First-principles data

Calculations on a (110)-oriented Ge2C surface [I4_1/amd] (3.7 Å thick film) with rMS-RPBEl yield a work function of 4.64 eV.
Calculations on a slab model of the (11-20) surface of ZnPd2Ba6 (approximately 8 Å thick, indexed in the ordered unit cell, with La on the outermost Ba sites) with HSE06 yield a work function of 2.35 eV.
Calculations on a (110)-oriented AlIrRuTi surface [F-43m] (12.8 Å thick film) with PBEsol yield a work function of 4.61 eV.
With r2SCAN, we obtain for a slab model of the (110) surface of Au5Y4La (≈10 Å thick, Au → Ni substitution at the outermost Au sites) a work function of 2.95 eV.
Calculations on a (100)-oriented IrThSi3 surface [I4mm] (4.2 Å thick film) with r2SCAN+D3(BJ)-ATM+SOC yield a work function of 4.43 eV.
Calculations on a free-standing 2D crystal of MoNbS4 (biaxially strained in-plane by +4%) with PBEsol yield a work function of 6.16 eV.
With r2SCAN, we obtain for a (001)-oriented InAg2Au6 surface [C2/m] (8.2 Å thick film) (remark: doubtful) a work function of 4.98 eV.
Calculations on a (111) film of Mg8SiSn3 (about 12 Å thick, with Zn for the outermost Mg) with HLE16 (remark: doubtful) yield a work function of 5.08 eV.
With HISS, we obtain for a (110)-oriented MnMoNbTa surface [P4mm] (8.8 Å thick film) (remark: doubtful: the cells may be in different spin or electronic states, so their differences needn't come from the stated change) a work function of 4.70 eV.
Calculations on a (010)-oriented Pd4PtMg surface [Cmmm] (5.8 Å thick film) with PBEsol yield a work function of 5.18 eV.
Calculations on a slab model of the (0001) surface of Co3Cr (≈8 Å thick, Co → Ni substitution at the outermost Co sites) with LDA (remark: doubtful) yield a work function of 5.39 eV.
Calculations on a (110)-oriented PdIrHfSc surface [F-43m] (6.9 Å thick film) with HSE06 yield a work function of 3.96 eV.
Calculations on the (10-11) surface of HfCo6Si6 [P6/mmm] (7.3 Å film) with r2SCAN+rVV10 yield a work function of 5.11 eV.
Calculations on the (110) surface of Hf3ZnO [Cmcm] (9.6 Å film) with r2SCAN yield a work function of 3.69 eV.
Calculations on a (11-20)-oriented Cu2Ag5 surface [R-3m] (5.6 Å thick film) with PBEsol yield a work function of 4.32 eV.
Calculations on a neutral As-on-Se antisite (next to 3 As and 3 Bi) in a sheet of BiAsSe3 (45-atom cell) with PBEsol (remark: doubtful) yield a work function of 5.66 eV.